DFT results

Crystal; Symmetry; System; Method; Remark; Result
Li2K4AsSb; Amm2; -; DFT (PBEsol); -; "density 2.365 g/cm³; mean distance to the nearest neighbour 2.982 Å; lattice constant a 6.071 Å; lattice constant b 10.24 Å; lattice constant c 8.289 Å; mean distance from Li to its 3 nearest neighbours 2.683 Å"
Ni4Co4Mn; -; (100) slab, thickness ≈ 11 Å, indices referred to the ordered cell; DFT (PBEsol); -; "density of states within about 0.2 eV of the Fermi level 1.282 states/eV per atom; spin polarisation near the Fermi level -50.14 %; largest spin moment on one atom 2.992 μB"
IrKS2; R3m; -; optB86b-vdW; -; calculated smallest direct gap 1.257 eV
Zn3Mg3S4Se2; Cm; neutral vacant Zn site (Va_Zn) (site 2 of 3), pure-element reservoirs, 36-atom supercell; r2SCAN meta-GGA; -; formation energy 4.1 eV
InN; F-43m; Se substituting for In, 1 in 16; r2SCAN meta-GGA; -; calculated gap between filled and empty levels 0.000 eV
RhIrY6O14; C2; -; SevenNet-l3i5 (machine-learned potential); -; "transverse speed of sound in a polycrystal 3.071 km/s; elastic Debye temperature 431.4 K"
Sc4CS3; I4/mmm; -; DFT-LDA; -; volume 16 Å³/atom
Nb3TiC2P2; P3m1; Se substitutional on P (Se_P) (next to 3 Nb and 3 Ti), sublattice concentration 1/8; SevenNet-0 (machine-learned potential); -; substitution energy 0.3 eV
ordered Sn0.25Ge0.3125Si0.4375; P3m1; neutral vacant Si site (Va_Si) (site 2 of 7), pure-element reservoirs, 48-atom supercell; r²SCAN+rVV10; doubtful; formation energy 1.1 eV
PtY2Si; -; (001) slab, thickness ≈ 7 Å, indices referred to the ordered cell, La substituted for the outermost Y; HSEsol+SOC; -; calculated band gap 0.0 eV
GaIn4P4Sb; Imm2; -; HSE06 hybrid DFT; -; calculated smallest direct gap 0.756 eV
Pt3Ni5Si4; I-42m; -; r2SCAN meta-GGA; -; bulk modulus 199 GPa